Simulation summary

Within r²SCAN+rVV10, a single Mo adatom on Zr-substituted Ru(0001) (Zr in 1/4 of the top layer) (remark: the added element's arrangement is assumed) is found to have a nearest-neighbor Ru distance at the saddle point of the minimum-barrier hop of 2.16 Å, a height h at the TS of the most favorable hop, above the top atom of the clean surface of 1.47 Å, an atoms-in-molecules (AIM) charge at the saddle point of the minimum-barrier hop of 0.10 e and an abs(m_s) of the adatom from Hirshfeld partitioning, saddle point of the lowest-barrier hop of 0.00 μ_B.
Within DFT-PBEsol, a single Mo adatom on two layers of pseudomorphic Ru on Cu(111) (remark: the adatom is partly embedded, or the surface buckles under it; probably depends on the cell's size; the added element's arrangement is assumed) is found to have a nearest-neighbour distance to Ru at the preferred adsorption site of 2.44 Å, a vertical distance above the outermost atom of the clean surface, at the minimum-energy site of 1.83 Å, a Bader charge at the lowest-energy site of 0.53 e and a magnitude of the Hirshfeld atomic spin population N↑ − N↓ of the adatom at the minimum-energy site of 0.00 μ_B.